| Compound | Space group | Method | Bulk modulus K [GPa] |
|---|---|---|---|
| Bi4B6O15 | C2/c | r2SCAN+rVV10 | 144 |
| Sc3GaN (scandium gallium nitride) | Pm-3m | r2SCAN | 119 |